First-principles data

With RS-DDH, we obtain for substitutional sodium on the strontium site (Na_Sr) in Sr₃Al₃Ge₂SbO₁₄ (P321, No. 150) (on 1 of 6 sublattice sites) a net μ_spin per cell of 1 Bohr magnetons and a maximum local spin moment of 0.234 Bohr magnetons.
Calculations on substitutional tantalum on the tin site (Ta_Sn) in chalcopyrite zinc tin phosphide (I4̄2d, No. 122) (on 1 of 8 sublattice sites) with DFT (r2SCAN) yield a net μ_spin per cell of 1 Bohr magnetons and a maximum local spin moment of 0.530 Bohr magnetons.
Calculations on F substituting for O (1-fold site) in SrCaS2O8 (P-3m1) (1 in 24) with MS1 yield a net μ_spin per cell of 1 Bohr magnetons and a maximum local spin moment of 0.286 Bohr magnetons.
Calculations on substitutional nitrogen on the oxygen site (N_O) (next to 2 Li and 1 Ta) in lithium tantalate (LiTaO₃) (Cmcm, No. 63) (on 1 of 18 sublattice sites) with DFT (PBEsol) yield a net μ_spin per cell of 1 Bohr magnetons and a maximum local spin moment of 0.486 Bohr magnetons.
Calculations on a neutral H interstitial in RbBe2F5 (C2) (32-atom cell) with rMGGAC yield a net μ_spin per cell of 1 Bohr magnetons and a maximum local spin moment of 0.392 Bohr magnetons.
Calculations on substitutional bromine on the sulfur site (Br_S) (site 1 of 7) in Hf₂Zr₂S₇Se (P3m1, No. 156) (on 1 of 28 sublattice sites) with r2SCAN+D3(BJ)-ATM (remark: doubtful) yield a net μ_spin per cell of 0.339 Bohr magnetons and a maximum local spin moment of 0.060 Bohr magnetons.
With r2SCAN+D3(BJ)-ATM, we obtain for substitutional nitrogen on the oxygen site (N_O) (3-fold site) in Rb₂H₂SeO₂Cl₄ (Cmc2₁, No. 36) (on 1 of 8 sublattice sites) a net μ_spin per cell of 0.997 Bohr magnetons.
With LAK, we obtain for substitutional platinum on the chromium site (Pt_Cr) in potassium chromite (KCrO₂) (C2/m, No. 12) (on 1 of 8 sublattice sites) (remark: doubtful: the run may have ended in a false, metastable or unconverged electronic or spin state) a net μ_spin per cell of 2 Bohr magnetons.
Calculations on P substituting for S (4-fold site) in NaAsS2 (Cc) (1 in 16) with SCAN yield a net μ_spin per cell of 1 Bohr magnetons and a maximum local spin moment of 0.273 Bohr magnetons.
With PBEsol+U, we obtain for substitutional iron on the platinum site (Fe_Pt) in Ba₃PtO₄ (I4/mmm, No. 139) (on 1 of 4 sublattice sites) a net μ_spin per cell of 4 Bohr magnetons and a maximum local spin moment of 3.607 Bohr magnetons.
With DFT (LDA), we obtain for Mn substituting for Ag (next to 7 Ag and 3 Te) in RbAg3Te2 (P-1) (1 in 18) (remark: doubtful: the moment doesn't fit the electron count, so bands are partly filled on this k-mesh) a net μ_spin per cell of 4.25 Bohr magnetons and a maximum local spin moment of 4.042 Bohr magnetons.
Calculations on substitutional silicon on the bismuth site (Si_Bi) in KBiO₂ (C2/c, No. 15) (on 1 of 8 sublattice sites) with vdW-DF-cx yield a net μ_spin per cell of 0.948 Bohr magnetons and a maximum local spin moment of 0.224 Bohr magnetons.
Calculations on substitutional carbon on the nitrogen site (C_N) (next to 4 Ti) in ZrTi₂N₂O₃ (C2/m, No. 12) (on 1 of 12 sublattice sites) with DFT (r2SCAN) yield a net μ_spin per cell of 1 Bohr magnetons and a maximum local spin moment of 0.489 Bohr magnetons.
Calculations on a neutral oxygen vacancy (V_O) (site 4 of 4) in gadolinium pyrosilicate (Gd₂Si₂O₇) (P2₁/c, No. 14) (44 atoms/cell) with DFT (PBEsol) yield a net μ_spin per cell of 56 Bohr magnetons and a maximum local spin moment of 6.861 Bohr magnetons.
Calculations on substitutional germanium on the gallium site (Ge_Ga) in a sheet of GaAlSe₃ (on 1 of 6 sublattice sites) with BEEF-vdW yield a net μ_spin per cell of 1 Bohr magnetons and a maximum local spin moment of 0.190 Bohr magnetons.
With DFT (LDA), we obtain for substitutional oxygen on the nitrogen site (O_N) in H₄MnAs₃NS₆ (R3, No. 146) (on 1 of 4 sublattice sites) a net μ_spin per cell of 19 Bohr magnetons and a maximum local spin moment of 4.558 Bohr magnetons.
With DFT (PBEsol), we obtain for a neutral indium vacancy (V_In) (4-fold site) in a sheet of Zn₂In₂S₅ (36 atoms/cell) (remark: doubtful: the moment doesn't fit the electron count, so bands are partly filled on this k-mesh) a net μ_spin per cell of 2.556 Bohr magnetons and a maximum local spin moment of 0.146 Bohr magnetons.
Calculations on substitutional nitrogen on the oxygen site (N_O) (site 3 of 3) in Sn₅O₆ (P2₁/c, No. 14) (4.17% N-doped) with optB86b-vdW (remark: doubtful: the moment doesn't fit the electron count, so bands are partly filled on this k-mesh) yield a net μ_spin per cell of 0.507 Bohr magnetons and a maximum local spin moment of 0.083 Bohr magnetons.
Calculations on substitutional vanadium on the zirconium site in K₂Li₂ZrTe₄ (C222, No. 21) (on 1 of 4 sublattice sites) with DFT (PBEsol) yield a net μ_spin per cell of 1 Bohr magnetons and a maximum local spin moment of 1.063 Bohr magnetons.
With hybrid DFT (HSE06), we obtain for Ge substituting for Al in Pb2AlTaO6 (R-3) (1 in 4) (remark: doubtful) a net μ_spin per cell of 0.250 Bohr magnetons and a maximum local spin moment of 0.032 Bohr magnetons.
With DFT (LDA), we obtain for Al substituting for Hg in Rb6HgS4 (P63mc) (1 in 4) (remark: doubtful: the moment doesn't fit the electron count, so bands are partly filled on this k-mesh) a net μ_spin per cell of 0.556 Bohr magnetons and a maximum local spin moment of 0.009 Bohr magnetons.
With vdW-DF-cx, we obtain for the neutral potassium self-interstitial (Kᵢ) in Cs₂KInBr₄ (P2/m, No. 10) (32 atoms/cell) a net μ_spin per cell of 1 Bohr magnetons and a maximum local spin moment of 0.527 Bohr magnetons.
Calculations on Cd substituting for V in MgVO3 (Cmcm) (1 in 8) with DFT (PBEsol) yield a net μ_spin per cell of 5 Bohr magnetons and a maximum local spin moment of 0.732 Bohr magnetons.
Calculations on substitutional tungsten on the tin site (W_Sn) in strontium stannate (SrSnO₃) (Imma, No. 74) (on 1 of 6 sublattice sites) with DFT (PBEsol) (remark: doubtful: the moment doesn't fit the electron count, so bands are partly filled on this k-mesh) yield a net μ_spin per cell of 0.676 Bohr magnetons and a maximum local spin moment of 0.290 Bohr magnetons.
With DFT (PBEsol), we obtain for a neutral Cu interstitial in ZrVSi2O7 (C2) (33-atom cell) a net μ_spin per cell of 7.999 Bohr magnetons and a maximum local spin moment of 2.485 Bohr magnetons.
Calculations on Ti substituting for Nb in Ba2LaNbO6 (R-3) (1 in 4) with OFR2 yield a net μ_spin per cell of 1 Bohr magnetons and a maximum local spin moment of 0.121 Bohr magnetons.
Calculations on Nb substituting for Ge in stannite Cu2ZnGeS4 (I-42m) (1 in 5) with r2SCAN+rVV10 yield a net μ_spin per cell of 1 Bohr magnetons and a maximum local spin moment of 0.640 Bohr magnetons.
With rVV10, we obtain for substitutional gallium on the tin site (Ga_Sn) in thallium tin trichloride (TlSnCl₃) (P1̄, No. 2) (on 1 of 6 sublattice sites) a net μ_spin per cell of 1 Bohr magnetons and a maximum local spin moment of 0.286 Bohr magnetons.
With optB88-vdW, we obtain for a neutral zirconium vacancy (V_Zr) in ZrFeZn₄ (F4̄3m, No. 216) (24 atoms/cell) a net μ_spin per cell of 3.999 Bohr magnetons and a maximum local spin moment of 1.761 Bohr magnetons.
With DFT (PBEsol), we obtain for substitutional phosphorus on the oxygen site (P_O) (next to 1 O) in LuO₂ (C2/m, No. 12) (on 1 of 16 sublattice sites) a net μ_spin per cell of 1 Bohr magnetons and a maximum local spin moment of 0.146 Bohr magnetons.
With MS0, we obtain for Cl substituting for O (4-fold site) in NaUO3 (Pnma) (1 in 24) a net μ_spin per cell of 9.001 Bohr magnetons and a maximum local spin moment of 1.254 Bohr magnetons.
Calculations on neutral interstitial lithium (Liᵢ) in cubic thallium manganese chloride (30 atoms/cell) with DFT (r2SCAN) yield a net μ_spin per cell of 1 Bohr magnetons and a maximum local spin moment of 4.487 Bohr magnetons.